Computed values

LaSb (lanthanum monoantimonide) (Fm-3m), in the unit cell of ErSb by revPBE → density of states within about 0.2 eV of the Fermi level 0.168 states/eV per atom, mean Fermi velocity 5.029 10⁵ m/s
Pd-Ag-Cu-Sn compound PdAg3Cu2Sn2 (Pm), (100) in-plane biaxial strain of +0.5% by DFT (PBEsol) → density of states within about 0.2 eV of the Fermi level 0.317 states/eV per atom, energy relative to the unstrained cell 0.319 meV/atom, mean in-plane stress, positive in tension 0.749 GPa
Ag-Au-Cd-Bi compound AgAuCd2Bi2 (R3m), biaxially strained by +1% in the (0001) plane, cell otherwise fixed by WC → density of states within about 0.2 eV of the Fermi level 0.370 states/eV per atom
ordered CdS0.5Se0.5 (R-3m), biaxially strained by +1.6% in the (0001) plane, cell otherwise fixed by PBE+D3 (remark: doubtful: the average over energy may be far from the value at the Fermi level itself, and can even change the other way) → density of states within about 0.2 eV of the Fermi level 0.109 states/eV per atom